Computed values

hybrid DFT (HSE06) run on CrCuBaS3 (P21/m) finished: largest on-site spin moment = 3.003 μ_B
hybrid DFT (HSE06) run on HfAgScSe4 (Imma) finished: formation enthalpy = -1.42 eV per atom
HSEsol run on Fe4Ge, (110) thin film, about 9 Å thick, with Co for the outermost Fe finished: computed band gap E_g = 0.00 eV
r2SCAN+SOC run on La8P3NTe4 (R-3m) finished: density of states within about 0.4 eV of the Fermi energy = 0.390 states/eV per atom
DFT (PBEsol) run on L12 PtFe3, Au-on-Fe substitution, 1 in 24 finished: energy of substitution = 0.30 eV
DFT (r2SCAN) run on Ni4Pt7CoFe2 (P4mm) finished: formation enthalpy = -0.19 eV per atom
DFT (PBEsol) run on Cd2NaCsSb2 (P-3m1), (11-20) face, 9.7 Å film finished: specific surface energy = 0.30 J/m²
r2SCAN+rVV10 run on Pt5TlP (P4/mmm), neutral Tl-on-P antisite, 28-atom cell finished: density of states within about 0.4 eV of the Fermi energy = 0.331 states/eV per atom
Stillinger-Weber (force field) run on Hg3S2Se (Cc), (0 1 0) face, 19.0 Å film finished: specific surface energy = 0.60 J/m²
GLLB-SC run on Be2SrPAs (I4mm) finished: computed minimum vertical band gap = 1.734 eV
HSE12s run on Cu2Mg5Ca (Immm), (0 1 0) face, 12.3 Å film (remark: doubtful) finished: density of states within about 0.2 eV of the Fermi energy = 0.548 states/eV per atom
HISS+SOC run on Ba4PBiO (I4mm), (1 0 0) face, 5.1 Å film finished: electron affinity = 1.25 eV
rev-vdW-DF2 run on SnGeSeS (Pc) finished: V/N = 24.2 Å³ per atom
vdW-DF3-opt1 run on Al2NiSr (R3m), (11-20) face, 8.4 Å film (remark: doubtful: it includes the strain energy of another functional's geometry) finished: specific surface energy = 1.12 J/m²
DFT (PBEsol) run on Au3BaSi (R3m) finished: formation enthalpy = -0.56 eV per atom
rVV10 run on 3R-GaSe, vanadium-on-Ga substitution (site 2 of 2), 12.5% V finished: net spin magnetisation per cell = 2 μ_B, largest on-site spin moment = 1.797 μ_B
hybrid DFT (HSE06) run on La2SbTe3 (P4/nmm), neutral Sb on the Te site (site 2 of 3), 24-atom cell finished: density of states within about 0.4 eV of the Fermi energy = 0.255 states/eV per atom
TM run on GaPt2SrGe (P4/nmm), (1 0 0) face, 6.5 Å film (remark: doubtful) finished: density of states within about 0.2 eV of the Fermi energy = 0.423 states/eV per atom
HLE16 run on Hf3SnS8 (P2/m), sheet, 1 layer finished: m_h* (harmonic average over directions) = 0.456 m₀
rVV10 run on Sb2SSe2 (R3m) (remark: doubtful: the gap is so narrow that the bands may be inverted) finished: m_h* (harmonic average over directions) = 0.829 m₀
PET-OMAD-S (machine-learned potential) run on Cu4Pt5Mo (P4/mmm) finished: arithmetic mean of the Voigt and Reuss shear moduli = 77.51 GPa, VRH Young's modulus = 207.2 GPa, elastic stiffness coefficient c11 = 340.8 GPa, elastic stiffness coefficient c12 = 131.5 GPa, elastic stiffness coefficient c13 = 180.7 GPa, elastic stiffness coefficient c33 = 243.2 GPa
DFT (r2SCAN) run on D03 GaFe3 (Fm-3m), Sc-on-Ga substitution, 12.5% Sc finished: density of states within about 0.4 eV of the Fermi energy = 0.678 states/eV per atom, spin polarization ratio near the Fermi energy = -48.92 %, net spin magnetisation per cell = 60.84 μ_B, largest on-site spin moment = 2.736 μ_B
DFT (r2SCAN) run on Fe4MnV5 (P4/mmm) (remark: doubtful) finished: formation enthalpy = -0.10 eV per atom
DFT (LDA) run on ZrTi2MoN2 (P2/m) finished: density of states within about 0.4 eV of the Fermi energy = 0.517 states/eV per atom